DFT results

[one-shot HSE06 on r2SCAN+rVV10 orbitals and geometries] Pca2_1 ZrO2 (001) slab in vacuum (6 cation layers), polar axis along c, 1×2 supercell (53 Å²) with 2 OH⁻ adsorbed on the positive surface and 2 H⁺ on the negative surface, 2 Gd substituting for Zr and 1 oxygen vacancy, dopants in the outermost cation layer of the positive polar surface (remark: not checked against measurements; includes a lasting rearrangement of the host): solution energy E_sol referenced to C-type Gd2O3 and monoclinic ZrO2 = -0.311 eV per Gd
[PBEsol on r2SCAN+rVV10 geometries] a free-standing (001) film of 6 cation layers cut from monoclinic (P21/c) Hf0.5Zr0.5O2, Hf and Zr in alternate planes, 2×1 cell, bare, doped with 2 Gd for Hf and 1 O vacancy per 53 Å² cell, dopants in the middle layers (remark: not checked against measurements): solution energy E_sol referenced to C-type Gd2O3 and monoclinic HfO2 = 0.492 eV per Gd